Relaxed structures from a DFT study of interstitial Mn at the 90° Shockley partial in Si (Fd-3m)

They can include metastable forms and reference structures, such as a clean host or a free molecule. Learned potentials proposed many of the starting structures, and made any amorphous part.

The defect in the dipole's cell (MnSi576, charge +1, net moment 4 μB), relaxed in r2SCAN:
577
Lattice="18.8602 -18.9094 0.0129 21.0645 18.9094 -0.0214 0 0 15.3992" pbc="T T T"
Si 19.642 -16.15 0.018
Si 21.83 -15.348 0.019
Si 15.073 -12.995 0.014
Si 21.738 -12.991 0.014
Si 17.295 -12.202 0.016
Si 23.923 -12.162 0.013
Si 10.546 -9.864 0.016
Si 17.261 -9.838 0.013
Si 23.898 -9.82 0.009
Si 19.487 -9.055 0.012
Si 19.515 -6.696 0.012
Si 26.126 -6.701 0.001
Si 8.259 -5.884 0.01
Si 15.069 -5.899 0.006
Si 21.743 -5.911 0.009
Si 28.338 -5.939 0.024
Si 21.838 -3.555 0.01
Si 28.378 -3.594 0.032
Si 15.167 -3.532 0.006
Si 3.681 -2.758 0.019
Si 17.441 -2.759 0.007
Si 24.076 -2.788 0.001
Si 17.735 -0.409 0.016
Si 1.084 0.397 0.028
Si 19.973 0.398 0
Si 20.255 2.747 0.01
Si 26.972 2.721 0.01
Si 34.024 2.708 0.014
Si 7.339 2.789 0.002
Si 13.742 2.893 0.018
Si 22.503 3.547 0.011
Si 15.952 3.603 0.009
Si 36.233 3.552 0.002
Si 16.014 5.937 0.01
Si 22.612 5.904 0.007
Si 29.353 5.852 0.014
Si 31.612 6.64 -0.001
Si 18.224 6.709 0.004
Si 24.856 6.68 0.013
Si 24.89 9.047 0.005
Si 11.642 9.06 -0.01
Si 18.247 9.055 0.005
Si 13.849 9.818 0.023
Si 20.454 9.848 -0.001
Si 27.126 9.828 0.014
Si 20.423 12.203 -0.005
Si 27.103 12.204 0.001
Si 16.022 12.936 -0.012
Si 22.631 12.994 -0.005
Si 22.538 15.353 -0.009
Si 18.109 16.13 -0.012
Si 30.595 -2.89 0.136
Si 3.349 -0.399 0.08
Si 7.629 0.427 0.072
Si 29.328 3.443 0.059
Si 13.829 12.15 0.052
Si 13.347 0.611 0.265
Si 31.133 -0.651 0.629
Si 11.134 0.615 1.256
Si 33.346 -0.595 1.662
Si 11.719 -3.425 1.807
Si 10.577 2.866 1.761
Si 16.327 -16.146 1.941
Si 18.528 -15.344 1.944
Si 18.424 -12.988 1.939
Si 25.023 -12.96 1.924
Si 13.901 -12.252 1.938
Si 20.631 -12.199 1.937
Si 13.894 -9.861 1.931
Si 20.597 -9.843 1.934
Si 27.186 -9.821 1.908
Si 16.134 -9.063 1.94
Si 29.404 -9.099 1.926
Si 9.431 -9.041 1.944
Si 22.805 -9.045 1.936
Si 29.4 -6.779 1.934
Si 16.166 -6.687 1.943
Si 22.831 -6.696 1.935
Si 9.435 -6.636 1.93
Si 18.413 -5.91 1.939
Si 25.047 -5.918 1.928
Si 11.687 -5.825 1.87
Si 25.131 -3.567 1.936
Si 4.835 -3.535 1.948
Si 18.515 -3.546 1.943
Si 33.745 -2.891 1.92
Si 20.767 -2.755 1.936
Si 14.057 -2.703 1.91
Si 21.025 -0.402 1.927
Si 27.546 -0.436 1.947
Si 23.29 0.398 1.896
Si 37.719 0.405 1.913
Si 23.607 2.746 1.929
Si 4.075 2.76 1.934
Si 16.964 2.752 1.938
Si 32.753 3.395 1.931
Si 19.189 3.546 1.937
Si 6.226 3.607 1.906
Si 12.71 3.728 1.923
Si 32.724 5.807 1.923
Si 19.294 5.901 1.931
Si 25.977 5.886 1.936
Si 12.733 6.035 1.931
Si 14.949 6.734 1.935
Si 21.517 6.698 1.931
Si 8.341 6.766 1.863
Si 28.267 9.031 1.937
Si 14.954 9.061 1.944
Si 21.554 9.058 1.927
Si 17.152 9.845 1.929
Si 23.778 9.847 1.928
Si 17.119 12.187 1.926
Si 23.755 12.212 1.923
Si 19.311 12.986 1.921
Si 25.979 13.008 1.926
Si 19.215 15.336 1.913
Si 21.4 16.142 1.915
Si 21.088 18.501 1.925
Si 31.595 -6.02 2.014
Si 27.345 -2.797 1.957
Si 7.058 -2.707 1.956
Si 14.527 -0.375 2.011
Si 4.479 0.413 2
Si 16.745 0.399 1.964
Si 30.407 2.648 2.034
Si 25.895 3.516 1.961
Si 28.244 6.629 1.966
Si 31.577 -3.695 2.077
Si 6.792 -0.34 2.107
Si 29.796 0.337 2.312
Si 11.233 -0.343 3.464
Si 34.265 0.343 3.677
Si 9.467 3.682 3.696
Si 26.088 -9.074 3.841
Si 12.777 -9.031 3.848
Si 12.792 -6.631 3.826
Si 10.659 -2.65 3.755
Si 24.291 -0.408 3.841
Si 36.575 -0.419 3.778
Si 1.106 0.405 3.846
Si 26.506 0.386 3.84
Si 33.994 2.707 3.833
Si 13.683 2.781 3.829
Si 36.217 3.535 3.836
Si 9.449 6.006 3.765
Si 18.237 9.036 3.85
Si 20.415 12.193 3.847
Si 27.147 12.253 3.846
Si 22.621 12.985 3.846
Si 22.522 15.341 3.839
Si 18.111 16.144 3.833
Si 19.648 -16.147 3.869
Si 21.833 -15.343 3.871
Si 15.067 -13.009 3.859
Si 21.734 -12.993 3.863
Si 17.291 -12.213 3.862
Si 23.926 -12.196 3.859
Si 10.548 -9.869 3.864
Si 23.889 -9.853 3.857
Si 17.263 -9.849 3.86
Si 19.488 -9.062 3.86
Si 19.52 -6.702 3.859
Si 26.09 -6.747 3.853
Si 28.305 -6.044 3.854
Si 15.054 -5.871 3.865
Si 21.744 -5.907 3.859
Si 8.323 -5.804 3.864
Si 28.324 -3.736 3.865
Si 21.845 -3.552 3.858
Si 34.817 -3.609 3.873
Si 15.126 -3.494 3.872
Si 8.311 -3.389 3.855
Si 3.657 -2.767 3.863
Si 24.072 -2.763 3.857
Si 17.42 -2.745 3.87
Si 3.337 -0.407 3.87
Si 17.715 -0.395 3.928
Si 13.43 0.424 3.904
Si 19.983 0.397 3.885
Si 20.265 2.748 3.861
Si 26.985 2.708 3.901
Si 7.293 2.892 3.857
Si 15.9 3.549 3.859
Si 22.514 3.544 3.856
Si 29.36 5.821 3.913
Si 15.992 5.9 3.858
Si 22.623 5.908 3.853
Si 31.61 6.636 3.856
Si 18.206 6.686 3.854
Si 24.866 6.695 3.857
Si 11.641 6.771 3.853
Si 11.637 9.09 3.859
Si 24.906 9.068 3.851
Si 13.856 9.811 3.874
Si 20.444 9.837 3.852
Si 27.149 9.86 3.855
Si 13.843 12.133 3.903
Si 16.019 12.956 3.856
Si 30.462 -2.881 4.008
Si 29.323 3.42 3.981
Si 7.702 0.602 4.124
Si 29.899 -0.637 4.532
Si 9.906 0.606 5.125
Si 27.701 -0.62 5.558
Si 10.443 2.85 5.629
Si 11.71 -3.435 5.74
Si 33.427 -0.434 5.703
Si 37.698 0.395 5.703
Si 8.355 6.746 5.715
Si 21.104 18.508 5.741
Si 16.302 -16.155 5.787
Si 18.51 -15.357 5.792
Si 18.414 -12.998 5.79
Si 25.022 -12.946 5.797
Si 13.943 -12.205 5.784
Si 20.622 -12.209 5.789
Si 20.587 -9.853 5.788
Si 13.916 -9.83 5.771
Si 27.193 -9.831 5.761
Si 22.795 -9.062 5.782
Si 29.398 -9.068 5.794
Si 9.43 -9.046 5.79
Si 16.152 -9.048 5.783
Si 16.181 -6.681 5.78
Si 22.815 -6.716 5.785
Si 29.396 -6.745 5.802
Si 9.434 -6.645 5.786
Si 31.602 -6.009 5.833
Si 18.425 -5.907 5.783
Si 25.026 -5.947 5.779
Si 11.681 -5.832 5.764
Si 4.819 -3.552 5.78
Si 25.087 -3.612 5.784
Si 18.531 -3.548 5.783
Si 27.297 -2.903 5.775
Si 20.781 -2.753 5.785
Si 33.706 -2.797 5.776
Si 7.028 -2.71 5.771
Si 14.018 -2.697 5.821
Si 21.059 -0.403 5.798
Si 4.318 0.407 5.823
Si 23.296 0.405 5.785
Si 16.951 2.747 5.788
Si 4.078 2.771 5.784
Si 23.596 2.754 5.787
Si 19.185 3.539 5.782
Si 25.867 3.536 5.798
Si 32.861 3.511 5.787
Si 6.235 3.629 5.802
Si 12.656 3.582 5.756
Si 12.701 5.927 5.763
Si 19.292 5.898 5.78
Si 25.969 5.9 5.786
Si 32.787 5.883 5.776
Si 14.915 6.688 5.782
Si 21.518 6.69 5.778
Si 28.227 6.665 5.807
Si 14.939 9.026 5.792
Si 21.553 9.05 5.775
Si 28.259 9.05 5.785
Si 17.144 9.814 5.773
Si 23.777 9.839 5.776
Si 17.123 12.157 5.767
Si 23.75 12.202 5.77
Si 19.307 12.986 5.768
Si 25.972 12.993 5.77
Si 19.219 15.343 5.76
Si 21.406 16.146 5.764
Si 31.582 -3.686 5.879
Si 6.526 -0.375 5.884
Si 16.587 0.405 5.853
Si 30.641 2.677 5.884
Si 14.264 -0.335 5.951
Si 31.246 0.37 6.141
Si 9.812 -0.374 7.31
Si 10.408 -2.682 7.597
Si 24.452 -0.412 7.648
Si 26.772 0.335 7.562
Si 34.52 0.37 7.598
Si 9.463 3.674 7.588
Si 9.44 5.996 7.642
Si 19.639 -16.151 7.719
Si 21.828 -15.349 7.72
Si 15.073 -12.996 7.714
Si 21.737 -12.992 7.715
Si 17.294 -12.202 7.717
Si 23.922 -12.163 7.713
Si 10.55 -9.863 7.716
Si 17.263 -9.837 7.713
Si 23.898 -9.821 7.71
Si 12.786 -9.052 7.698
Si 19.489 -9.053 7.713
Si 26.105 -9.041 7.687
Si 12.815 -6.666 7.676
Si 19.52 -6.692 7.714
Si 26.127 -6.702 7.703
Si 8.259 -5.884 7.71
Si 15.071 -5.896 7.707
Si 21.748 -5.903 7.711
Si 28.339 -5.937 7.724
Si 28.385 -3.593 7.734
Si 34.817 -3.638 7.672
Si 8.185 -3.511 7.699
Si 15.169 -3.531 7.707
Si 21.853 -3.544 7.713
Si 3.68 -2.758 7.719
Si 17.443 -2.757 7.709
Si 24.088 -2.754 7.707
Si 17.742 -0.408 7.719
Si 36.728 -0.413 7.66
Si 1.08 0.396 7.729
Si 19.983 0.397 7.706
Si 20.257 2.747 7.71
Si 27.024 2.695 7.676
Si 34.02 2.704 7.712
Si 7.338 2.789 7.702
Si 13.741 2.893 7.718
Si 29.331 3.437 7.738
Si 22.506 3.545 7.712
Si 36.227 3.549 7.703
Si 15.951 3.603 7.709
Si 29.363 5.832 7.716
Si 16.013 5.938 7.709
Si 22.615 5.903 7.707
Si 31.61 6.646 7.698
Si 11.644 6.739 7.683
Si 18.223 6.71 7.704
Si 24.857 6.683 7.711
Si 24.891 9.049 7.705
Si 11.642 9.061 7.69
Si 18.246 9.056 7.703
Si 13.852 9.811 7.716
Si 20.454 9.849 7.699
Si 27.127 9.828 7.712
Si 13.834 12.139 7.739
Si 20.422 12.204 7.695
Si 27.103 12.204 7.7
Si 16.023 12.936 7.682
Si 22.63 12.996 7.696
Si 22.536 15.354 7.692
Si 18.11 16.132 7.682
Si 30.6 -2.867 7.836
Si 3.347 -0.399 7.781
Si 7.628 0.426 7.772
Si 13.346 0.611 7.965
Si 31.148 -0.622 8.309
Si 11.133 0.615 8.956
Si 33.336 -0.616 9.348
Si 11.719 -3.425 9.506
Si 10.576 2.866 9.461
Si 16.322 -16.147 9.642
Si 18.523 -15.345 9.645
Si 18.423 -12.989 9.639
Si 25.023 -12.961 9.624
Si 13.899 -12.253 9.637
Si 20.631 -12.198 9.638
Si 13.894 -9.861 9.63
Si 20.598 -9.842 9.634
Si 27.186 -9.822 9.608
Si 16.134 -9.062 9.64
Si 29.402 -9.098 9.627
Si 9.431 -9.041 9.642
Si 22.807 -9.042 9.636
Si 29.399 -6.778 9.634
Si 16.168 -6.686 9.643
Si 22.836 -6.692 9.634
Si 9.435 -6.637 9.63
Si 18.416 -5.908 9.64
Si 25.052 -5.909 9.628
Si 11.687 -5.824 9.569
Si 25.147 -3.556 9.631
Si 4.833 -3.536 9.648
Si 18.521 -3.544 9.644
Si 33.759 -2.904 9.613
Si 20.774 -2.752 9.636
Si 14.056 -2.702 9.609
Si 21.058 -0.401 9.624
Si 27.617 -0.423 9.602
Si 23.336 0.39 9.58
Si 37.707 0.402 9.613
Si 23.619 2.741 9.623
Si 4.075 2.759 9.634
Si 16.964 2.754 9.639
Si 32.736 3.39 9.626
Si 19.19 3.547 9.636
Si 25.907 3.498 9.618
Si 6.226 3.607 9.606
Si 12.71 3.729 9.623
Si 32.723 5.804 9.618
Si 19.294 5.902 9.63
Si 25.985 5.873 9.623
Si 12.733 6.036 9.631
Si 14.948 6.735 9.634
Si 21.518 6.698 9.63
Si 8.341 6.765 9.563
Si 28.267 9.031 9.636
Si 14.954 9.062 9.642
Si 21.554 9.058 9.627
Si 17.152 9.845 9.628
Si 23.778 9.846 9.628
Si 17.118 12.188 9.623
Si 23.755 12.211 9.624
Si 19.309 12.987 9.62
Si 25.978 13.007 9.625
Si 19.213 15.337 9.61
Si 21.397 16.142 9.615
Si 21.08 18.501 9.626
Si 31.602 -6.045 9.699
Si 31.601 -3.731 9.742
Si 27.364 -2.781 9.662
Si 7.057 -2.707 9.656
Si 14.527 -0.374 9.71
Si 4.478 0.413 9.701
Si 16.744 0.4 9.662
Si 30.391 2.651 9.716
Si 28.247 6.632 9.653
Si 6.791 -0.341 9.807
Si 29.828 0.344 9.945
Si 11.232 -0.343 11.163
Si 34.245 0.331 11.366
Si 9.467 3.682 11.396
Si 26.09 -9.07 11.54
Si 12.776 -9.032 11.546
Si 12.792 -6.632 11.525
Si 10.659 -2.65 11.454
Si 24.33 -0.405 11.539
Si 36.564 -0.421 11.483
Si 1.102 0.404 11.546
Si 26.558 0.379 11.521
Si 33.98 2.697 11.526
Si 13.683 2.781 11.528
Si 22.519 3.542 11.546
Si 36.206 3.53 11.538
Si 22.624 5.905 11.549
Si 9.449 6.006 11.465
Si 24.871 6.683 11.546
Si 18.236 9.038 11.55
Si 24.908 9.06 11.548
Si 20.413 12.193 11.546
Si 27.146 12.252 11.546
Si 22.62 12.985 11.546
Si 22.519 15.341 11.54
Si 18.111 16.143 11.534
Si 19.648 -16.147 11.569
Si 21.833 -15.342 11.57
Si 15.063 -13.013 11.557
Si 21.735 -12.992 11.563
Si 17.288 -12.215 11.562
Si 23.927 -12.194 11.558
Si 10.548 -9.871 11.562
Si 23.891 -9.851 11.557
Si 17.263 -9.85 11.56
Si 19.489 -9.061 11.559
Si 19.523 -6.701 11.559
Si 26.096 -6.742 11.551
Si 28.307 -6.032 11.556
Si 15.054 -5.871 11.564
Si 21.749 -5.904 11.558
Si 8.322 -5.804 11.563
Si 28.341 -3.721 11.569
Si 34.822 -3.617 11.569
Si 15.126 -3.494 11.57
Si 21.855 -3.549 11.556
Si 8.31 -3.389 11.554
Si 3.655 -2.768 11.564
Si 24.085 -2.756 11.553
Si 17.419 -2.745 11.567
Si 3.334 -0.407 11.57
Si 17.718 -0.395 11.622
Si 13.429 0.424 11.602
Si 19.987 0.396 11.571
Si 20.268 2.748 11.558
Si 26.981 2.706 11.575
Si 7.294 2.891 11.557
Si 15.9 3.552 11.559
Si 29.355 5.826 11.605
Si 15.991 5.903 11.559
Si 31.607 6.634 11.55
Si 18.205 6.688 11.554
Si 11.641 6.771 11.553
Si 11.637 9.091 11.558
Si 13.857 9.808 11.575
Si 20.444 9.838 11.552
Si 27.148 9.859 11.553
Si 13.844 12.129 11.601
Si 16.02 12.95 11.558
Si 30.507 -2.927 11.665
Si 29.308 3.428 11.656
Si 7.703 0.601 11.823
Si 29.986 -0.68 12.084
Si 9.906 0.606 12.825
Si 27.859 -0.555 13.226
Si 10.444 2.85 13.329
Si 11.709 -3.436 13.439
Si 33.453 -0.445 13.422
Si 37.694 0.394 13.403
Si 8.356 6.747 13.415
Si 21.102 18.508 13.442
Si 16.302 -16.156 13.484
Si 18.51 -15.356 13.491
Si 18.415 -12.996 13.489
Si 25.022 -12.945 13.497
Si 13.936 -12.216 13.482
Si 20.625 -12.205 13.489
Si 13.91 -9.837 13.47
Si 20.591 -9.848 13.487
Si 27.194 -9.83 13.46
Si 16.148 -9.053 13.482
Si 22.801 -9.053 13.481
Si 29.399 -9.066 13.494
Si 9.429 -9.048 13.488
Si 16.178 -6.685 13.478
Si 22.828 -6.703 13.483
Si 29.397 -6.743 13.5
Si 9.433 -6.646 13.485
Si 31.605 -6.014 13.536
Si 18.423 -5.91 13.481
Si 25.043 -5.926 13.476
Si 11.681 -5.833 13.463
Si 4.819 -3.553 13.479
Si 18.528 -3.551 13.48
Si 25.126 -3.582 13.476
Si 20.778 -2.756 13.478
Si 27.34 -2.835 13.478
Si 33.713 -2.809 13.48
Si 7.027 -2.71 13.47
Si 14.017 -2.697 13.519
Si 21.048 -0.405 13.489
Si 4.318 0.407 13.521
Si 16.587 0.405 13.547
Si 23.282 0.408 13.454
Si 16.952 2.747 13.486
Si 4.079 2.771 13.483
Si 23.591 2.755 13.485
Si 19.186 3.539 13.479
Si 25.867 3.526 13.479
Si 32.85 3.489 13.491
Si 6.236 3.629 13.501
Si 12.657 3.582 13.455
Si 12.701 5.927 13.463
Si 19.292 5.898 13.478
Si 25.965 5.894 13.486
Si 32.774 5.869 13.472
Si 14.914 6.691 13.484
Si 21.519 6.689 13.475
Si 28.22 6.665 13.496
Si 14.937 9.03 13.497
Si 21.553 9.049 13.474
Si 28.257 9.052 13.486
Si 17.143 9.814 13.476
Si 23.778 9.834 13.473
Si 17.121 12.156 13.47
Si 23.75 12.199 13.468
Si 19.306 12.985 13.469
Si 25.971 12.992 13.469
Si 19.217 15.342 13.462
Si 21.404 16.146 13.465
Si 31.587 -3.694 13.573
Si 6.527 -0.375 13.583
Si 14.264 -0.336 13.648
Si 30.604 2.659 13.559
Si 31.235 0.332 13.777
Si 9.813 -0.375 15.01
Mn 28.949 0.716 15.174
Si 10.408 -2.683 15.297
Si 34.528 0.379 15.308
Si 9.463 3.674 15.288
Si 9.44 5.997 15.342
Si 12.784 -9.055 15.397
Si 26.106 -9.041 15.385
Si 12.813 -6.669 15.375
Si 34.813 -3.637 15.383
Si 8.185 -3.511 15.398
Si 24.337 -0.444 15.351
Si 36.734 -0.415 15.366
Si 26.594 0.346 15.356
Si 11.645 6.738 15.383
